Computed values

## zinc-blende GeSi (space group F-43m), Pd on Si's site, with the pure elements as reservoirs
r2SCAN with HSE06 band edges results
remark: not checked against measurements
defect formation energy E^f for a mid-gap Fermi level: 1.16 eV
equilibrium charge state for a mid-gap Fermi level: 0.00 e

## ZB indium arsenide, I_{As}, using elemental reference phases for the atomic chemical potentials
r2SCAN+rVV10 with HSE06 band edges results
remark: not converged with the cell's size; not checked against measurements
defect formation energy E^f for a mid-gap Fermi level: 0.07 eV
equilibrium charge state for a mid-gap Fermi level: 2 e

## m-zirconia, F_{i}, using elemental reference phases for the atomic chemical potentials
r2SCAN with HSE06 band edges results
remark: a lower state may be missing; not checked against measurements
defect formation energy E^f for a mid-gap Fermi level: -1.52 eV
equilibrium charge state for a mid-gap Fermi level: -1 e

## tetragonal BaTiO3 (space group P4mm), In on Ti's site, with the pure elements as reservoirs
rev-vdW-DF2 with HSE06 band edges results
remark: the perfect host is probably unstable at 0 K; not checked against measurements
defect formation energy E^f for a mid-gap Fermi level: 5.68 eV
equilibrium charge state for a mid-gap Fermi level: -1 e

## anosovite-type tantalum(V) nitride, Sn_{Ta}, 8f site, CN = 6 (N), mean bond length 2.09 Å, with elemental-phase reservoirs
rev-vdW-DF2 with HSE06 band edges results
remark: not checked against measurements
defect formation energy E^f for a mid-gap Fermi level: 5.00 eV
equilibrium charge state for a mid-gap Fermi level: -1 e

## beta-Ga2O3 (space group C2/m), Be on Ga's site, on the 4i site with 4 O neighbours at a mean 1.85 Å, with the pure elements as reservoirs
HSE06 results
remark: not checked against measurements
defect formation energy E^f for a mid-gap Fermi level: 0.20 eV
equilibrium charge state for a mid-gap Fermi level: -1 e
defect formation energy ΔHD,q (q = +3, EF = EV): -0.40 eV
defect formation energy ΔHD,q (q = +2, EF = EV): -0.23 eV
defect formation energy ΔHD,q (q = +1, EF = EV): 0.11 eV
defect formation energy ΔHD,q (q = 0, EF = EV): 1.08 eV

## sinoite (disilicon dinitride oxide), Cu_{i}, using elemental reference phases for the atomic chemical potentials
rev-vdW-DF2 with HSE06 band edges results
remark: a lower state may be missing; not checked against measurements
defect formation energy E^f for a mid-gap Fermi level: 2.46 eV
equilibrium charge state for a mid-gap Fermi level: 1 e

## monoclinic HfO2 (space group P21/c), Be on Hf's site, with the pure elements as reservoirs
rev-vdW-DF2 with HSE06 band edges results
remark: not checked against measurements
defect formation energy E^f for a mid-gap Fermi level: 5.20 eV
equilibrium charge state for a mid-gap Fermi level: -2 e

## greenockite (cadmium sulfide), Ta_{Cd}, using elemental reference phases for the atomic chemical potentials
HSE06 results
remark: a hybrid suits this metal reservoir poorly; not checked against measurements
defect formation energy E^f for a mid-gap Fermi level: 0.53 eV
equilibrium charge state for a mid-gap Fermi level: 2 e
defect formation energy ΔHD,q (q = +3, EF = EV): -2.67 eV
defect formation energy ΔHD,q (q = +2, EF = EV): -1.70 eV
defect formation energy ΔHD,q (q = +1, EF = EV): -0.23 eV

## GeSi3 (space group #115), vanadium substituting for silicon, ordered alloy, Wyckoff position 2g with 2 Si and 2 Ge neighbors at an average distance of 2.38 Å, chemical potentials of the pure elements
HSE06 results
remark: a hybrid suits this metal reservoir poorly; not checked against measurements
defect formation energy E^f for a mid-gap Fermi level: 1.80 eV
equilibrium charge state for a mid-gap Fermi level: -1 e
defect formation energy ΔHD,q (q = 0, EF = EV): 2.18 eV
defect formation energy ΔHD,q (q = -1, EF = EV): 2.27 eV

## alpha-quartz SiO2 (space group P3221), Li on Si's site, with the pure elements as reservoirs
r2SCAN with HSE06 band edges + a polaron self-interaction correction results
remark: not checked against measurements
defect formation energy E^f for a mid-gap Fermi level: 8.96 eV
equilibrium charge state for a mid-gap Fermi level: -2 e

## B-tantalum pentoxide, Ag_{i}, using elemental reference phases for the atomic chemical potentials
HSE06 results
remark: a lower state may be missing; not checked against measurements
defect formation energy E^f for a mid-gap Fermi level: 1.64 eV
equilibrium charge state for a mid-gap Fermi level: 1 e
defect formation energy ΔHD,q (q = +4, EF = EV): -3.62 eV
defect formation energy ΔHD,q (q = +3, EF = EV): -2.99 eV
defect formation energy ΔHD,q (q = +2, EF = EV): -1.99 eV
defect formation energy ΔHD,q (q = +1, EF = EV): -0.74 eV